Calculated properties

Formula & Space group & Functional & Remark & ΔE$_{mix}$ vs. Im$\bar{3}$m VGa$_4$ and Im$\bar{3}$m VIn$_4$ [meV per atom] \\
\hline
orthorhombic VIn$_2$Ga$_2$ & Fmmm & BEEF-vdW & doubtful: it includes the strain energy of another functional's geometry & 14.56 \\